Computed values

crystal & case & method & remark & log10 of the uptake rate ratio of W(110) to SiO$_2$ at 150 °C & log10 of the uptake rate ratio of W(110) to SiO$_2$ at 250 °C & log10 of the uptake rate ratio of W(110) to SiO$_2$ at 350 °C \\
\hline
clean W(110) surface versus an a-SiO$_2$ surface with 4.1 OH groups per nm² & initial uptake of (cyclopentadienyl)trimethoxohafnium after the inhibitor bis(dimethylamino)dimethylsilane (100 Pa; a layer with a one-molecule gap in each cell wherever it stays), partial pressure of the precursor: 10 Pa & transition-state theory on r2SCAN+rVV10 (no better than guessing on published processes) & this method missed its lab check on sticking probabilities; first steps on ideal surfaces, not a film's selectivity; one patch of a glass that a learned potential made; the slab has a lower form; this approach missed its lab check on selectivity; uptake on SiO2 is rough; uptake on W(110) may be too high & 2.2 & 3.6 & 4.4 \\